Crystal; Case; Method; Remark; Quadrupole coupling C_Q of ¹⁷O [MHz]
amorphous InGaZnO4 of low density (5.53 g/cm³); "O atom (bonded to 2 Ga and 1 Zn; 3.32 Å from the defect) at interstitial H (charge +1; as a hydroxyl; nearest metals Ga at 2.5 Å, In at 2.7 Å, In at 2.7 Å, In at 2.8 Å and Zn at 3.1 Å)"; HSE06 on r2SCAN geometries; "such values missed their lab check; a learned potential made the glass"; -5.39